Calculated properties

Calculations on a free-standing 2D crystal of HfSSe [C2/m, No. 12] (3 layers thick) with r2SCAN+rVV10 yield a hole mass (harmonic mean over directions) of 0.226 m_e.